Simulation summary

Calculations on Cu1 Mn1 Nb1 S4 in Imma, orthorhombic with r²SCAN yield a formation energy from the elements of -0.9 eV per atom. Calculations on Ca1 Ga1 Pt1 Sn1 in C2/m, monoclinic with r²SCAN yield a n(Pt 5d) per atom summed over filled states of 9.1, an occupied Pt 5d band center relative to the Fermi level of -3.74 eV, a n(Ga 4s) per atom summed over filled states of 1.3, an occupied Ga 4s band center relative to the Fermi level of -6.52 eV, a n(Ga 4p) per atom summed over filled states of 2.4 and an occupied Ga 4p band center relative to the Fermi level of -3.06 eV. Calculations on Pt3 Sr2 Zn1 in P6_3/mmc, hexagonal with r²SCAN yield a NN Pt–Zn separation of 2.70 Å and a NN Sr–Pt separation of 3.16 Å. With r²SCAN, we obtain for Ga10 La3 Pd1 in Pmmm, orthorhombic a mean La Bader volume of 23.6 Å³, a mean Pd Bader volume of 19.9 Å³ and a mean Ga Bader volume of 20.3 Å³. Calculations on La2 Pd2 Y3 in C2/m, monoclinic with r²SCAN yield a formation energy from the elements of -0.5 eV per atom. Calculations on AuSnIrS3 in Cmcm with r²SCAN yield an Im ε_inter at ħω = 3 eV of 11 and an Im ε_inter at ħω = 5 eV of 8.7. Calculations on B4 Ca2 Co2 Ir3 in Fmmm, orthorhombic with r²SCAN yield an elastic stiffness constant C11 of 359 GPa, an elastic stiffness constant C12 of 92.0 GPa, an elastic stiffness constant C13 of 103 GPa, an elastic stiffness constant C22 of 313 GPa, an elastic stiffness constant C23 of 125 GPa and an elastic stiffness constant C33 of 379 GPa. With r²SCAN+rVV10, we obtain for In2 Se3 in R-3, rhombohedral a ratio of bulk to shear moduli (K/G) of 2.34, a longitudinal sound velocity vL of 3.59 km s⁻¹, a shear-wave speed cs of 1.87 km s⁻¹, a mean sound velocity vm of 2.09 km s⁻¹, a Debye temperature TD of 210 K and a minimum phonon thermal conductivity of 0.46 W m⁻¹ K⁻¹. Calculations on Fe2 Ga1 Pt9 in P4/mmm, tetragonal with r²SCAN yield a volume per atom of 15 A^3/atom. With r²SCAN shifted to the HSE06 gap, we obtain for Al1 Ge1 Tc1 in I4mm, tetragonal a long-wavelength limit of the optical refractive index n∞ of 4.12, an ε∞ of 17.0, a refractive index at 589 nm of 4.82, a Δn (long-wavelength limit) of 0.233, a birefringence at a wavelength of 589 nm of 0.473 and a direct absorption edge (α = 1 μm⁻¹) of 1.73 eV. Calculations on ordered BaMg0.5Zn3.5 in P-4m2, tetragonal with r²SCAN yield a mean Ba Bader volume of 27.6 Å³, a mean Mg Bader volume of 9.6 Å³ and a mean Zn Bader volume of 23.4 Å³. With r²SCAN, we obtain for ordered Hf0.5Zr0.5Pd in P4/mmm, tetragonal a spectral width of the indefinite-permittivity range of 0.00 eV and an average interband dielectric loss factor ε″ over the 800–2500 nm band of 27. Calculations on Pb5 S6 Sn1 in C2/m, monoclinic with r²SCAN+rVV10 yield a mh* (14° from c) of 0.13 m_0 and a hole mass transverse to that direction of 0.14 m_0. Calculations on Cu1 K2 O7 P2 in Pnma, orthorhombic with r²SCAN yield a NN P–O separation of 1.49 Å, a NN Cu–O separation of 1.94 Å and a NN K–O separation of 2.60 Å. Calculations on Na1 O5 Si1 U1 in C2/c, monoclinic with r²SCAN+U yield a conduction-band effective mass along c of 1.4 m_0, an electron effective mass along [010] of 28 m_0 and an electron effective mass perpendicular to the bc plane of 38 m_0. With r²SCAN, we obtain for As4 Hf1 Sc3 in Cmmm, orthorhombic a scandium 3d density of states at the Fermi energy per eV per scandium atom of 0.31, a hafnium 5d density of states at the Fermi energy per eV per hafnium atom of 0.45, an arsenic 4s density of states at the Fermi energy per eV per arsenic atom of 0.003 and an arsenic 4p density of states at the Fermi energy per eV per arsenic atom of 0.071. Calculations on PtSe in P42/m with r²SCAN yield an average partial charge on platinum by Bader partitioning of 0.06 e and an average partial charge on selenium by Bader partitioning of -0.06 e. Calculations on CsCaTbCl6 in P312 with r²SCAN+rVV10 (remark: 4f levels left out) yield a calculated minimum direct band gap of 6.09 eV. With r²SCAN, we obtain for C2 S1 Sb1 Ti4 in P-6m2, hexagonal an Im ε_inter at ħω = 3 eV of 11 and an Im ε_inter at ħω = 5 eV of 12. Calculations on Ca1 F6 Si1 in Fm-3m, cubic with r²SCAN shifted to the HSE06 gap yield a direct absorption edge (α = 10 μm⁻¹) of 11.01 eV, an optical absorption coefficient for vertical transitions at a wavelength of 589 nm of 0.00 per μm and a limiting efficiency of a 0.5-micrometre-thick solar cell based on the direct absorption spectrum of 0.0 %. With r²SCAN+rVV10, we obtain for Be1 Cl5 Fr3 in I4/mcm, tetragonal a mean Fr Bader volume of 42.1 Å³, a mean Be Bader volume of 1.8 Å³ and a mean Cl Bader volume of 34.4 Å³. Calculations on F6 Hg1 Ni1 Zn1 in P-31c, trigonal with r²SCAN+U yield a ratio of bulk to shear moduli (K/G) of 3.90, a longitudinal sound velocity vL of 4.41 km s⁻¹, a shear-wave speed cs of 1.93 km s⁻¹, a mean sound velocity vm of 2.18 km s⁻¹, a Debye temperature TD of 275 K and a minimum phonon thermal conductivity of 0.83 W m⁻¹ K⁻¹. With r²SCAN+rVV10 shifted to the HSE06 gap, we obtain for Ce1 Pu2 Rb3 Te6 in C2/m, monoclinic a calculated offset of the absorption onset above the band gap of 0.60 eV, a direct absorption edge (α = 10 μm⁻¹) of 3.29 eV, an optical absorption coefficient for vertical transitions at a wavelength of 589 nm of 0.00 per μm and a limiting efficiency of a 0.5-micrometre-thick solar cell based on the direct absorption spectrum of 7.9 %. Calculations on PuRu3B2 in P6/mmm with r²SCAN yield a NN Ru–B separation of 2.18 Å and a dNN(Pu–Pu) of 2.95 Å.